With PBEsol, we obtain for monoclinic lutetium pyrosilicate [C2/m] a K0 of 154 GPa.
Calculations on trigonal RbLiPbF₆ [P312] with PET-MAD-S 1.6 (machine-learned potential) yield a K0 of 26 GPa.
With MACE-MPA-0 (machine-learned potential), we obtain for orthorhombic PtCoNi₄ [Pmmm] a K0 of 218 GPa.
Calculations on monoclinic Ir₃Co₄Ag [Cm] with PET-OMat-S (machine-learned potential) yield a K0 of 209 GPa.
Calculations on orthorhombic VMoPt₄ [Pmmm] with MACE-MPA-0 (machine-learned potential) yield a K0 of 273 GPa.
Calculations on cubic RbLaV₂O₆ [Fm-3m] with PET-OMat-S (machine-learned potential) yield a K0 of 168 GPa.
Calculations on BaMgTe2 [P4/mmm] with r2SCAN yield a K0 of 35 GPa.
With MACE-MPA-0 (machine-learned potential), we obtain for tetragonal VPd₆In [P4/mmm] a K0 of 155 GPa.
With PBEsol, we obtain for orthorhombic LaCN₂F [Cmcm] a K0 of 106 GPa.
With PET-MAD-S 1.6 (machine-learned potential), we obtain for NaAlSe2 [I-42d] a K0 of 31 GPa.
Calculations on rhombohedral RbK₂Cu₃Sb₂ [R-3m] (on the lattice of RbK2Cu3As2) with r2SCAN yield a K0 of 42 GPa.
Calculations on hexagonal Ni₆CuGe [P-6m2] with MACE-MPA-0 (machine-learned potential) yield a K0 of 173 GPa.